HISS gives tetragonal LaLuMg3Sc (I4/mmm, No. 139) a theoretical electronic band gap of 0.00 eV.